a Si dangling bond (backed by two C and one N) with added S near the interface of nitrided SiO2 on 4H-SiC(11-20) (0.7 Å into the 4H-SiC from interface 2) was studied in TASK (remark: one site in one model; one charge is only metastable; a lower structure may be missing; the same calculation in HSE06 missed its lab check), where its transition level above valence band of 4H-SiC (+1/0) equals -0.55 eV.